Simulation summary

HSE predicts that BaSr₃Sn₄O₁₂ (space group Pm, no. 6) has a V/N of 13 Å³ per atom. r²SCAN predicts that Cu₃Nb₂O₈ (space group P1̄, no. 2) has a V/N of 12 Å³ per atom. r²SCAN predicts that Ca2GeS4 (space group Pnma) has a V/N of 25 Å³ per atom. r²SCAN gives Ir₃S₈ (space group R3̄, no. 148) a V/N of 17 Å³ per atom.